CsCl-type HfOs (110) surface, 11.4 Å slab
functional: PW91
remark: doubtful: it includes the strain energy of another functional's geometry
specific surface energy: 2.51 J/m^2

Cu2 Se1 Te1 (112̄0) surface (P6̄m2, hexagonal), 6.1 Å slab
functional: SevenNet-0 (machine-learned potential)
specific surface energy: 0.21 J/m^2

θ-tantalum(III) nitride (112̄0) surface, 8.9 Å slab
functional: PET-MAD-S 1.6 (machine-learned potential)
specific surface energy: 3.32 J/m^2

C2 Ge1 Sn1 (112̄0) surface (R3m, rhombohedral), 6.8 Å slab
functional: PBE
specific surface energy: 0.58 J/m^2

Ga2 Li3 (0001) surface (R3̄m, rhombohedral), 9.2 Å slab
functional: revPBE
specific surface energy: 1.58 J/m^2

C49 TiSi2 (Cmcm), (001) surface, 7.2 Å film
functional: SevenNet-0 (machine-learned potential)
specific surface energy: 1.41 J/m^2

monoclinic InGaO3 (C2/m), (100) surface, 19.1 Å film
functional: PBEsol
specific surface energy: 0.50 J/m^2

full-Heusler TiRu₂Al (110) surface, 17.0 Å slab
functional: PBEsol
specific surface energy: 2.55 J/m^2

Al1 In1 N1 Sb1 (112̄0) surface (P3m1, trigonal), 7.8 Å slab
functional: PBEsol
specific surface energy: 0.22 J/m^2

MnP-type nickel monogermanide (100) surface, 5.4 Å slab
functional: PBE
specific surface energy: 1.54 J/m^2

CoAuGe2 (Pmn21), (100) surface, 7.3 Å film
functional: MACE-MPA-0 (machine-learned potential)
specific surface energy: 0.47 J/m^2

B31 rhodium monogermanide (001) surface, 6.5 Å slab
functional: vdW-DF-cx
remark: doubtful: it includes the strain energy of another functional's geometry
specific surface energy: 1.87 J/m^2

WC-type zirconium monosulfide (112̄0) surface, 5.2 Å slab
functional: PW91
remark: doubtful: it includes the strain energy of another functional's geometry
specific surface energy: 1.62 J/m^2

Ir1 Mo1 (101̄0) surface (R3̄m, rhombohedral), 3.9 Å slab
functional: PBEsol
specific surface energy: 3.06 J/m^2

Ni1 Pd1 Si2 (100) surface (P2₁, monoclinic), 9.0 Å slab
functional: PBEsol
specific surface energy: 1.12 J/m^2

Cd1 S3 Zn2 (100) surface (I4̄m2, tetragonal), 7.9 Å slab
functional: PBEsol+D3(BJ)
remark: doubtful: it includes the strain energy of another functional's geometry
specific surface energy: 0.79 J/m^2

Au1 Pb1 Y1 (110) surface (F4̄3m, cubic), 7.1 Å slab
functional: PBEsol
specific surface energy: 1.20 J/m^2

InGaSbBi (R3m), (11-20) surface, 6.8 Å film
functional: PET-OMat-S (machine-learned potential)
specific surface energy: 0.29 J/m^2

C1 Li2 Sr2 Te1 (100) surface (Pmn2₁, orthorhombic), 6.2 Å slab
functional: PBEsol
specific surface energy: 0.30 J/m^2

MnP-type nickel monosilicide (100) surface, 7.6 Å slab
functional: LDA
remark: doubtful: it includes the strain energy of another functional's geometry
specific surface energy: 2.65 J/m^2

alpha-gallia (101̄1) surface (R3̄c, rhombohedral), 4.2 Å slab
functional: MACE-MPA-0+D3(BJ) (machine-learned potential)
specific surface energy: 1.56 J/m^2

zinc-blende InSb (F-43m), (110) surface, 11.7 Å film
functional: PBEsol
remark: doubtful: it includes the strain energy of another functional's geometry
specific surface energy: 0.43 J/m^2

Co1 Fe1 (110) surface (Pm3̄m, cubic), 11.9 Å slab
functional: EAM (force field)
specific surface energy: 1.75 J/m^2

trilithium arsenide (Li₃As) (Pm3̄m, cubic), (111) slab, 4.5 Å slab
functional: PBE
remark: doubtful: it includes the strain energy of another functional's geometry
specific surface energy: 0.38 J/m^2

LaNiBN (P4/nmm), (100) surface, 7.5 Å film
functional: r2SCAN
remark: doubtful: it includes the strain energy of another functional's geometry
specific surface energy: 1.66 J/m^2

Ag2 Cu1 Sn1 (100) surface (Pmn2₁, orthorhombic), 9.2 Å slab
functional: PET-MAD-S 1.6 (machine-learned potential)
specific surface energy: 0.79 J/m^2

Ge2STe (Cm), (010) surface, 6.0 Å film
functional: optB88-vdW
remark: doubtful: it includes the strain energy of another functional's geometry
specific surface energy: 0.48 J/m^2

Mo (Im-3m), (111) surface, 5.5 Å film
functional: spline MEAM (force field)
specific surface energy: 3.18 J/m^2
measured: Mo (bcc, Im-3m): mean surface energy 2.2 J/m²

chalcopyrite copper indium selenide (110) surface, 10.2 Å slab
functional: PBEsol
specific surface energy: 0.41 J/m^2

4H-Cu (P63/mmc), (0001) surface, 4.2 Å film
functional: PBE+D3
remark: doubtful: it includes the strain energy of another functional's geometry
specific surface energy: 2.06 J/m^2
measured: Cu (Fm-3m): mean surface energy 1.65 J/m² (solid-vapour)

Al2 Ga2 In1 Sb5 (112̄0) surface (R3m, rhombohedral), 6.6 Å slab
functional: PET-OMAD-S (machine-learned potential)
specific surface energy: 0.53 J/m^2

Mo1 N1 Ti1 (110) surface (I4₁md, tetragonal), 5.9 Å slab
functional: r2SCAN+D3(BJ)
specific surface energy: 3.36 J/m^2